Calculated properties

Langmuir–Hinshelwood step cyclo[C(CHCH3)CHCHCHCH](a) + O(a) → cyclo[C(CHCH2)CHCHCHCH](a) + OH(a) over Ru(10-11) / RPBE//rev-vdW-DF2 (remark: not checked against measurements) / reaction energy (each species adsorbed separately): 0.35 eV
amorphous Al2O3 with 7.2 OH per nm², reaction CH3O3S* + H2 → MeSO3H + H* at a full inhibitor layer of methanesulfonic acid (bound by MeSO3H + OH* → CH3SO3* + H2O; 3.6 per nm²), 1.11 nm² cell / ωB97M-V//r²SCAN+rVV10 (remark: r2SCAN+rVV10 missed its lab check on layers' densities and losses; one patch of a glass that a learned potential made; the reference surface relaxed to a lower form; the slab has a lower form) / reaction energy (from the separated reactants to the adsorbed products): 1.49 eV / reaction energy (from the separated reactants to the separated products): 2.76 eV / desorption energy of the gaseous product: 1.27 eV
Si(100)(2×1)-F, one F atop each dimer atom, etch step (*Ge)2SiF2 + F(g) → (*Ge)SiF3 + *Ge• (F• breaking the Si-Ge back bond, from the Si side; once the site has reacted with 1 F2; Ge in place of three of the site's Si neighbours), 1.18 nm² slab cell / r²SCAN+rVV10 (remark: not checked against measurements; the path was followed in a higher electronic state) / reaction energy (from the separated reactants to the product): -4.20 eV
Mo(111): cyclo[C(CH2CH3)CH2CH2CH2CHCH]* → cyclo[C(CH2CH3)CH2CH2CHCHCH]* + H* / r²SCAN+rVV10//rev-vdW-DF2 (remark: not checked against measurements) / reaction energy (each species adsorbed separately): -0.52 eV
MoO(OH)Cl* dissociation to Mo(OH)Cl* and O* on the Mo/N termination of β-Mo2N(001) / rev-vdW-DF2 (remark: this method puts whole depositions too far uphill) / reaction energy (each species adsorbed separately): 0.67 eV
the reaction SiH2OH* → SiH2* + OH* on W(110) / r²SCAN+rVV10//rev-vdW-DF2 (remark: not checked against measurements) / reaction energy (each species adsorbed separately): -0.24 eV
decomposition CH3O* → HCHO* + H* over Ni-terminated δ-Ni2Si(100), indexed with b < a < c / r²SCAN+rVV10//rev-vdW-DF2 (remark: not checked against measurements) / reaction energy (each species adsorbed separately): 0.66 eV
H atom transfer from adsorbed CH3C(CH)CH2 to the Al-terminated Al3Ta(110) surface, leaving CH3C(C)CH2* / r²SCAN+rVV10//rev-vdW-DF2 (remark: not checked against measurements) / reaction energy (each species adsorbed separately): 0.38 eV
P-doped silica glass (PSG, atomic P/Si = 1/8, Si32P4O74 supercell), reaction Si-O + NH3 → Si-NH2 + H-O of one molecule with one Si-O bond, a single typical 1.6 Å bond between the attacked Si (bound to 4 O) and the leaving O (bound to 2 Si, bond angle 161°) / r²SCAN on r²SCAN+rVV10 geometries (remark: the same calculation in r2SCAN+rVV10 missed its lab check on reaction energies; the glass is a bond-switching model; other bonds change too; the attacked bond doesn't fully break) / reaction energy (from the free gas and the empty glass, negative if favourable): 0.97 eV
decomposition of surface-bound CH2CH(CH)O to surface-bound CH2CH(C)O and hydrogen adatom on Rh(211) / optB88-vdW//rev-vdW-DF2 (remark: not checked against measurements) / reaction energy (each species adsorbed separately): -0.36 eV
the reaction Co(CH2CHCH)(CO)3* → Co(CO)3* + CH2CHCH* on Co/Si-terminated CoSi(100) / rev-vdW-DF2 (remark: this method puts whole depositions too far uphill) / reaction energy (each species adsorbed separately): -0.88 eV
TiN(100) (clean surface), reaction Et2S → C4H9S* + H* (by C-H scission, on the surface's metal atoms; Et2S = diethyl sulfide), in-plane cell area 1.16 nm² / RPBE//r²SCAN+rVV10 (remark: not checked against measurements) / reaction energy (from the separated reactants to the adsorbed products): 0.96 eV
the reaction SiOC(CH3)(CHC(CH3)(O))* → acac* + Si* on Ni(111), acac: acetylacetonate / RPBE//rev-vdW-DF2 (remark: not checked against measurements) / reaction energy (each species adsorbed separately): 0.40 eV
H atom transfer from adsorbed CH3CH2CH2CH to the Si-terminated NbSi2(10-12) surface, leaving CH3CH2CH2C* / optB88-vdW//rev-vdW-DF2 (remark: not checked against measurements) / reaction energy (each species adsorbed separately): -0.20 eV
Cu(111) (clean surface), reaction HBpin → B(pin)* + H* (HBpin = pinacolborane), in-plane cell area 0.88 nm² / optB88-vdW//r²SCAN+rVV10 (remark: not checked against measurements) / reaction energy (from the separated reactants to the adsorbed products): -0.42 eV
decomposition of surface-bound SiHF to surface-bound SiH and fluorine adatom on Ir(211) / r²SCAN+rVV10//rev-vdW-DF2 (remark: not checked against measurements) / reaction energy (each species adsorbed separately): -0.28 eV